DD-PBE0 on HSE06 geometries gives a N atom occupying an O lattice site complexed with a Ga atom occupying an In lattice site (N_{O}–Ga_{In}) in bixbyite diindium trioxide (charge +2, spin 1/2, on the In site with 6 O at a mean 2.19 Å, about C1 symmetry, nucleus: In with 5 O at 2.16 to 2.18 Å and 1 N at 2.54 Å, 2.54 Å from the atom with the most spin) a quadrupole coupling eQVzz/h of ¹¹⁵In of 167 MHz and a net spin on the atom (in its Voronoi cell) of -0.002 electrons.